With ωB97M-V/SMD//B3LYP-D4 with no outer waters, we obtain for the [NiI(H2O)5]⁺ cation in water (octahedral, triplet) a nickel–iodine Wiberg bond order (WBO) of 0.30, a WBI_min(Ni–OH2) of 0.14 and a maximum Ni–OH₂ Wiberg bond index of 0.16.